Within HSE06, MgCuZn2Se4 (I-42m) is found to have an average DOS within approximately ±0.2 eV of the Fermi level of 0.537 states/eV per atom.